Calculations on a slab model of the (11-20) surface of W2Al (t_film ≈ 13 Å, surface ∥ parent {110}_cubic, outermost Al → Pt) with HSE06 yield a work function of 5.14 eV. With vdW-DF2, we obtain for a Cl substitutional on Se (Cl_Se) (site 2 of 3) in V2Sn2S5Se3 (Pm, #6) (sublattice concentration 1/6) (remark: doubtful: it includes the strain energy of another functional's geometry) a substitution energy of -1.60 eV.